compound	space group	method	net magnetization [μ_B/atom]
tetragonal AlCoCu	P4/nmm	LDA (VWN)	0.41